First-principles data

In2Si2O7 in P21/c, on the lattice of Y2Si2O7
functional: DD-r²SCANH
calculated E_gap: 5.22 eV

Y3NiAg2 in P4/mmm
functional: DFT-HSE06
calculated E_gap: 0.00 eV

tetragonal K2LiScBr6 in I4/m, -0.75% (001) biaxial strain
functional: DFT-HSE06
calculated E_gap: 4.60 eV

trigonal NaLiAgF6 in P-31c
functional: SCAN
calculated E_gap: 0.00 eV